In2Se in Cmcm by DFT (r2SCAN) → calculated band gap 0.00 eV